Calculated properties

GaN, Cu-on-Ga substitution, neutral defect with 2 unpaired electrons, concentration 1 × 10²⁰ cm⁻³, T = 300 K, RTA; PBEsol (partly with r2SCAN force constants) + T-matrix and Boltzmann transport (remark: the same calculation in r2SCAN missed its lab check; leaves out scattering by the defect's spin or reorientation; rough, as its electronic state depends on the k-points; sensitive to a small gap between the defect's levels); frequency at which the cumulative κ_L reaches 50% of its total: 4.5 THz; phonon MFP Λ at κ_cum/κ_L = 50%: 110 nm
the reaction SiH3CH3* → SiH2CH3* + H* on Ru/Si-terminated CsCl-type RuSi(110) precovered with 2.1 tmm per nm², 0.97 nm² cell, tmm: trimethylenemethane; harmonic transition-state theory on rev-vdW-DF2 (remark: this method missed its lab check on clean surfaces' barriers); log10 of the reverse rate coefficient in s⁻¹ per surface site at 300 °C, for unit coverages of the reacting species: 7.8; log10 of the probability of reaction per impinging gas molecule at 300 °C, provided the layer does not block it: 0.0
elementary step Mo((CH3)3CN)2(N(CH3)2)2(ads) → Mo((CH3)3CN)2(CH3NCH2)(N(CH3)2)(ads) + H(ads) on CN-precovered Mo(110) (4.6 CN nm⁻²), slab area 1.75 × 10⁻¹⁴ cm² per cell; optB88-vdW//rev-vdW-DF2 (remark: this method puts whole depositions too far uphill; the surface itself rearranges; the layer rearranges into a higher form than its reference, and a lower one may exist); ΔE_rxn (species adsorbed separately): -0.42 eV
gas-phase ligand exchange between MoF5 and BCl3 to form MoClF4 and BCl2F; transition-state theory with Eckart tunneling on PW6B95-D3(BJ)//ωB97X-D3(BJ) (remark: not checked against measurements; overstated, as the saddle lies below the reactants); common logarithm of the high-pressure limiting rate coefficient in cm³ molecule⁻¹ s⁻¹ at 100 °C: -13.6; common logarithm of the high-pressure limiting rate coefficient in cm³ molecule⁻¹ s⁻¹ at 200 °C: -13.8; common logarithm of the high-pressure limiting rate coefficient in cm³ molecule⁻¹ s⁻¹ at 300 °C: -14.0; common logarithm of the high-pressure limiting rate coefficient in cm³ molecule⁻¹ s⁻¹ at 400 °C: -14.1
wurtzite AlN co-doped with Zn (16.7% of cation sites) and Zr (16.7% of cation sites), (0001) film, biaxial strain ε = -2%, one Al32Zn8Zr8N48 quasirandom cell, lowest-lying unconstrained +P to −P path found, 48 f.u.; r2SCAN+rVV10 (remark: not checked against measurements); polarization reversal barrier: 69.5 meV per formula unit
Nb2N (space group #162), K diffusion via vacancies, replacing niobium, with a niobium-site vacancy as its partner; RPBE on r2SCAN geometries (remark: not checked against measurements); binding energy of the solute–vacancy pair (positive values mean binding): 1.55 eV
substitutional rhenium on an tungsten site in a-Ru46W28N26, mean of the per-site values; RPBE on r2SCAN geometries (remark: not checked against measurements; a learned potential made the glass; only 2 sites gave a value; sites were chosen for an easy hop of the host's atom); vacancy binding energy, E_b, with a neighbouring W vacancy (positive if attractive): 0.14 eV; migration energy for exchange with a neighbouring W vacancy: 1.40 eV; difference in vacancy-mediated diffusion activation energy from W self-diffusion, taken as barrier difference less vacancy binding energy: -0.05 eV
Zn at the Σ7 (321) symmetric tilt boundary with a [-111] tilt axis in fcc iridium, Ir-site substitution, solute areal density 1.21 nm⁻²; r2SCAN + Landauer transport (remark: this method missed its lab check on pure metals' clean boundaries; may not be converged); solute-induced increase in specific grain boundary resistance: 0.006 fΩ m²; resistance-area product: 0.761 fΩ m²; average probability of electron reflection: 60.4 %; Landauer conductance per unit area: 0.7937 ×10¹⁵ S/m²
zinc-blende GaP (space group F-43m), Ti on Ga's site, charge 0, spin 1/2, about D2 symmetry, nucleus: Ga with 4 P at 2.35 to 2.36 Å, 3.89 Å from the atom with the most spin, mean of 4 alike; PBEsol on HSE06 geometries (remark: another electronic state than HSE06's; the isotropic part lacks core polarization); gallium-69 contact hyperfine constant: 115 MHz; ⁶⁹Ga anisotropic hyperfine parameter b (A∥ = a + 2b): 2.61 MHz
pristine (001) facet of m-HfO2, N atom (in C4H13N2Si; bonded to 2 C and Si, and to Hf of the surface) of reacted SiH(NMe2)3 (split into C4H13N2Si (on Hf and O) and C2H6N (on Hf)), 0.95 nm⁻² coverage; r2SCAN on r2SCAN+rVV10 geometries (remark: the surface is metastable, as it has a lower form; other products may be lower); N Bader charge (ground state): -1.50 e; Bader atomic charge q(N) in the core-hole final state, hole charge counted: -1.32 e; core-hole-induced increase in the adsorbate's Bader electron count (overestimates CT): 0.21
clean W(110) surface after addition of 4.7 F/nm², recoil ejection of WF from the surface, kick along the outward normal to the entire WF group with the ligands it shares with neighbours, 10 W–W, 1 W–F and 1 F–W surface bonds, W 1.52 Å beneath the top atom, cell area 0.85 nm², 0 K; RPBE on r2SCAN geometries (remark: the same calculation in r2SCAN missed its lab check on differences between elements' cohesive energies); frozen-geometry removal energy E_rem of neutral WF: 8.66 eV
substitutional palladium on an tungsten site in a-Ta40W35Si25, mean of the per-site values; r2SCAN meta-GGA (remark: not checked against measurements; a learned potential made the glass; only 2 sites gave a value); substitutional energy with respect to bulk palladium and bulk tungsten: -0.54 eV
reaction Ti(CH3CH(CH3)O)2* → Ti(CH3CH(CH2)O)(CH3CH(CH3)O)* + H* on Si/Ti-terminated C54-TiSi2(131) (axes a < b < c); harmonic transition-state theory on optB88-vdW//rev-vdW-DF2 (remark: the same calculation in rev-vdW-DF2 missed its lab check on barriers; the barrier may be too low, as DFT didn't follow the whole path); log₁₀ of the forward rate constant k_f (s⁻¹) at 200 °C: 4.1; log₁₀ of the forward rate constant k_f (s⁻¹) at 300 °C: 5.5; log₁₀ of the forward rate constant k_f (s⁻¹) at 400 °C: 6.5; log10 of the reverse rate coefficient in s⁻¹ per surface site at 300 °C, for unit coverages of the reacting species: 8.4
a-Na2Si2O5, reaction Na-O + H2 → Na-H + H-O of one molecule with one Na-O bond, at one 2.34 Å bond picked for a low transition state and for a low product, with the attacked Na bonded to 4 O, and the leaving O to 1 Si and 3 Na at angles of 101°, 104° and 135° to the bond; rev-vdW-DF2 on r2SCAN+rVV10 geometries (remark: barely checked against measurements; a learned potential made the glass; other bonds change too; probably about 0.2 eV too low, to judge by coupled cluster on molecules; the search is unsure in glasses with a metal; the attacked bond doesn't fully break); saddle-point energy (isolated molecule + pristine glass taken as zero): 1.04 eV; barrier height from the molecule's lowest-energy configuration adjacent to the bond: 1.13 eV
reaction Al(acac)Cl* → Al(acac)* + Cl* on Al/Cu-terminated θ-CuAl2(101), acac: acetylacetonate; r2SCAN+rVV10//rev-vdW-DF2 (remark: this method puts whole depositions too far uphill); ΔE_rxn (species adsorbed separately): 0.52 eV
short-circuited Pt(001)/BaTiO3(001)/Pt(001) capacitor with a tetragonal P4mm film, 17 cation planes thick, terminated by BaO, fcc platinum strained to the film, atomically sharp single-domain model, Sr in place of all outermost cations at the top interface, polarized away from the top interface, planes counted from the interface the polarization leaves; r2SCAN+rVV10 (remark: not checked against measurements); average Bader charge of the cations in cation plane 1: 1.56 e; average Bader charge of the cations in cation plane 2: 2.28 e; average Bader charge of the cations in cation plane 3: 1.56 e; average Bader charge of the cations in cation plane 4: 2.28 e; average Bader charge of the cations in cation plane 5: 1.56 e; average Bader charge of the cations in cation plane 6: 2.28 e
AlN, complex of an Y-on-Al substitution and a Ga-on-Al substitution, charge +1, spin 1/2, about C1 symmetry, nucleus: Y with 5 N at 2.14 to 2.85 Å, part of the defect, 2.2 Å from the atom with the most spin; DD-PBE0 on HSE06 geometries (remark: the isotropic part lacks core polarization); ⁸⁹Y isotropic hyperfine coupling constant: -16.5 MHz; axial component b of the ⁸⁹Y hyperfine tensor (where A∥ = a + 2b): -13.4 MHz
gas-phase dissociative electron attachment e⁻ + Se(NH2)(NHtBu) → Se(NH2) + NHtBu⁻; PBE0-D3(BJ)//ωB97X-D3(BJ) (remark: not checked against measurements); thermochemical threshold E_th(0 K): 1.50 eV
InGaZnO4 (space group P2/m), interstitial O next to interstitial O, with its cations ordered, net spin 1 μB at charge -1 and 0 μB at charge -2; r2SCAN meta-GGA (remark: one charge is never the lowest (negative U); the pair isn't bound at some charges; from an extrapolated curve; such barriers missed their lab check, and real ones can be far lower); classical barrier for hole capture at charge state -2 (configuration-coordinate diagram): 0.15 eV
orthorhombic Pca2₁ ZrO2 with Ce on 12.5% of cation sites, the dopants ordered in consecutive neighbouring cation planes perpendicular to the polar phase's a axis, Zr28Ce4O64 supercell, zero stress; r2SCAN+rVV10; ⟨Z*⟩ of Ce: 5.56 e; ⟨Z*⟩ of Zr: 5.44 e; ⟨Z*⟩ of O: -2.73 e
InN (11-20) surface, otherwise clean, reaction C2H5* + H* → C2H6(g) (recombinative desorption) at two bonded surface atoms (In-C2H5 and N-H), slab model with a 1.40 nm² lateral cell; transition-state theory on HSE06-D3(BJ)//r2SCAN+rVV10 (remark: r2SCAN+rVV10 missed its lab check on barriers); common logarithm of the reaction rate constant over the barrier (s⁻¹) at T = 400 °C: -1.2; common logarithm of the reaction rate constant over the barrier (s⁻¹) at T = 550 °C: 1.4; common logarithm of the reaction rate constant over the barrier (s⁻¹) at T = 700 °C: 3.2
OH-terminated amorphous SiO2 (4.1 OH nm⁻²), band of the antisymmetric C-H stretch of CH3 bonded to N (the higher in wavenumber of 2 such; one mode per cell) at the reacting site after the step O-H* + (O)2Hf(NEtMe)2* → (O)3Hf(NEtMe)* + HNEtMe (earlier: Hf(NEtMe)4 binds at O-H and loses NEtMe as HNEtMe, then the grafted group loses NEtMe as HNEtMe to another O-H), computational cell 1.5 nm² in area; rev-vdW-DF2 (remark: not checked against measurements; one small patch, and a learned potential made the glass; the product may have lower forms); out-of-plane IR intensity per cell: 3.9 km/mol
H elimination from adsorbed SiH3CH3 to adsorbed SiH2CH3 on Si-terminated RhSi(011) (MnP-type, lattice axes b < a < c) carrying 20.2 Rh/nm², slab area 1.58 × 10⁻¹⁴ cm² per cell; RPBE//rev-vdW-DF2 (remark: the saddle has no imaginary mode on a rigid slab; the saddle is mainly another motion than the bond's breaking; further bonds break past the saddle; it binds differently on the clean surface); transition-state energy relative to that on the clean surface, both referenced to the gas phase: -0.63 eV
amorphous indium gallium zinc oxide with an atomic ratio of In:Ga:Zn = 1:1:4, Zn atom (bonded to 4 O; 2.94 Å from the defect) at interstitial H (charge -1; as a hydroxyl; nearest metals Zn at 2.3 Å, Zn at 2.7 Å, Zn at 2.7 Å, Ga at 2.8 Å and In at 2.8 Å); r2SCAN meta-GGA (remark: such values missed their lab check; a learned potential made the glass; metals trap two of the electrons, and in HSE06 such forms are almost never as stable as charge +1; includes a lasting rearrangement of the glass); ⁶⁷Zn quadrupole coupling C_Q (eQV_zz/h): -12.8 MHz; electric-field-gradient (EFG) asymmetry η: 0.71
amorphous In-Ga oxide (In:Ga = 1:2), O atom (bonded to 2 In and 1 Ga; 2.77 Å from the defect) at an O vacancy (charge 0; the missing O was bonded to 2 Ga; nearest metals Ga at 1.6 Å, Ga at 1.7 Å, Ga at 2.6 Å, In at 3.3 Å and In at 3.5 Å); HSE06 on r2SCAN geometries (remark: such values missed their lab check; a learned potential made the glass); electric quadrupole coupling constant C_Q of the O-17 nucleus: 5.37 MHz
gas-phase dissociative ionization e⁻ + Ti(OMe)4(SMe2) → Ti(OMe)3(SMe2) + OCH3⁺ (rearranged) + 2 e⁻; PBE0-D3(BJ)//ωB97X-D3(BJ) (remark: not checked against measurements); thermochemical threshold E_th(0 K): 11.11 eV
OH-terminated Si(111) (one OH per top-layer Si), etch step (*Si)3Si(OH) + HF(g) + HF(g) → (*Si)2SiF(OH) + *SiH + HF(g) (HF breaking the Si-Si back bond, with a second HF as the proton's relay), simulation box with 1.15 nm² in-plane area; HSE06-D3(BJ)//r2SCAN+rVV10 with a CCSD(T) cluster correction (remark: not checked against measurements; a better way to the gas may need less); desorption energy of the gas-phase product: 0.40 eV
Si–N bond-breaking reaction between H2F3⁻ and a cluster mimicking silicon nitride (SiH(OH)2-NHSiH3) under aqueous conditions, 3 added explicit waters, c(etchant) = 1 mol/L, along the associative path; r2SCAN-D4/SMD//B3LYP-D4 (remark: this method missed its lab check; in ωB97M-V/SMD it lies below a neighboring minimum, so is no barrier from that side); Gibbs free energy of TS2 (Si–N bond cleavage) relative to the separated reactants at 25 °C: -18.6 kJ/mol
bilayer of GaSe-type GaInSe2 (Se-In-Ga-Se from the bottom) on ZrSe2 sliding from AbC AccA to AbC BaaB stacking, site order bottom to top, uppercase = anion, coherently strained layers; DFT-LDA (remark: not checked against measurements; the LDA lacks long-range dispersion); interlayer binding energy (in AbC AccA stacking): 12.01 meV/Å²
alpha-As2Se3, interstitial Cl; HSE06 hybrid DFT (remark: the guest may have taken a host atom's site; this charge state isn't settled); d_NN(Cl–As) at q = +3: 2.24 Å
Ni_i in amorphous Al2SiO5, charge state +1, averaged over cells; r2SCAN meta-GGA (remark: not checked against measurements; a learned potential made the glass); overall barrier to travel 10 Å from the most stable position: 1.44 eV
Cu(NO3)3²⁻ (aq), distorted trigonal planar, singlet, ligand bound by 3 O; ligand, in any protonation state: nitrate; B3LYP-D4/C-PCM with no outer waters; maximum harmonic vibrational wavenumber: 1450 cm^-1